formula	space group	system	method	result
RhSi	Pnma	Cu on Rh's site	DFT-r2SCAN	net Bader charge of copper 0.00 e; Cu magnetic moment 0 μB; Ω_rel -0.5 Å^3; shortest copper-silicon distance 2.43 Å; shortest copper-rhodium distance 2.75 Å
gallium nitride	P6₃mc, hexagonal	(10-10) cleavage with Cu occupying interstitial sites on the fracture plane, wurtzite, 1.51 Cu atoms/nm² (1 per 4 primitive surface cells), charge-neutral supercell, cleaved across an interlayer spacing of 1.84 Å, both faces terminated by Ga and N, Cu at the relaxed surface after cleavage	DFT-r2SCAN	net Bader charge of copper 0.21 e; shortest copper-nitrogen distance 1.899 Å; height h_Cu above the highest host surface atom 1.36 Å; Cu magnetic moment 0.26 μB